Calculated properties

Calculations on an AuSn3Se2(001) slab (I4/mmm, tetragonal) with r2SCAN meta-GGA yield a work function Φ of 4.03 eV.

Calculations on a La2Ni2Zn(112) slab (Immm, orthorhombic) (spin-restricted) with r2SCAN meta-GGA yield a work function Φ of 2.82 eV.

Calculations on the (10-11) surface of NbCrSi (P-62m) with r2SCAN meta-GGA yield a work function Φ of 3.79 eV.

Calculations on a Zr4BN3(101) slab (Cmcm, orthorhombic) with r2SCAN+rVV10 yield a work function Φ of 2.70 eV.

With r2SCAN meta-GGA, we obtain for a Zr6FeAl2(10-10) slab (P-62m, hexagonal) a work function Φ of 3.87 eV.

With r2SCAN meta-GGA, we obtain for an YPtGa(101) slab (Pnma, orthorhombic) a work function Φ of 3.24 eV.

Calculations on the (150) surface of La2Zn5Al (Cmcm) with r2SCAN+rVV10 yield a work function Φ of 3.60 eV.

With r2SCAN meta-GGA, we obtain for a GaZr6N3(100) slab (P2_1/m, monoclinic) a work function Φ of 3.83 eV.

With GGA-PBEsol, we obtain for a NaB6(211) slab (Pm-3m, cubic) a work function Φ of 4.46 eV.

With r2SCAN+rVV10, we obtain for a Rh3Te4(20-1) slab (C2/m, monoclinic) a work function Φ of 4.75 eV.

Calculations on the (105) surface of ScHf4N5 (Immm) with r2SCAN meta-GGA yield a work function Φ of 1.99 eV.

With r2SCAN meta-GGA, we obtain for a GdPt2Zn3(11-21) slab (P6/mmm, hexagonal) a work function Φ of 4.01 eV.

With r2SCAN meta-GGA, we obtain for a Ni5Pd4(411) slab (I4/mmm, tetragonal) a work function Φ of 4.61 eV.

Calculations on an Y3Pd4Al7(001) slab (C2/m, monoclinic) with r2SCAN+rVV10 yield a work function Φ of 4.14 eV.

With r2SCAN meta-GGA, we obtain for a GdMoB4(041) slab (Pbam, orthorhombic) a work function Φ of 3.92 eV.

Calculations on a Ti2Ni-type Mg2Pd(111) slab with r2SCAN meta-GGA yield a work function Φ of 3.17 eV.